Calculated properties

PET-OMat-S (machine-learned potential) predicts that TiWRuNi (space group F-43m) (remark: doubtful: the cell is unstable against strain in DFT) has an elastic tensor component C11 of 163.8 GPa, an elastic tensor component C12 of 240.4 GPa and an elastic tensor component C44 of 47.31 GPa. MACE-MPA-0 (machine-learned potential) predicts that trigonal InB2N2P (space group P3m1) has an elastic tensor component C11 of -111.6 GPa, an elastic tensor component C12 of 483.1 GPa, an elastic tensor component C13 of 63.93 GPa, an elastic tensor component C33 of 304.8 GPa and an elastic tensor component C44 of 30.33 GPa. SevenNet-l3i5+D3(BJ) (machine-learned potential) gives rhombohedral LiN3 (space group R-3m) (remark: doubtful: the cell is unstable against strain in DFT) an elastic tensor component C11 of 48.78 GPa, an elastic tensor component C12 of 10.43 GPa, an elastic tensor component C13 of 30.91 GPa, an elastic tensor component C33 of 167.9 GPa and an elastic tensor component C44 of -8.06 GPa. MACE-MPA-0 (machine-learned potential) gives cubic TiGa (space group Pm-3m) (remark: doubtful: the cell is unstable against strain in DFT) an elastic tensor component C11 of 7.31 GPa, an elastic tensor component C12 of 116.2 GPa and an elastic tensor component C44 of 33.34 GPa.